First-principles data

[PBE] Al5C6Zr (C2/m), applied [010]–[001] shear of +3%: DOS near EF (about ±0.4 eV) = 0.525 states/eV per atom, E(ε) − E(0) = 1.745 meV per atom, σ_shear = 1.773 GPa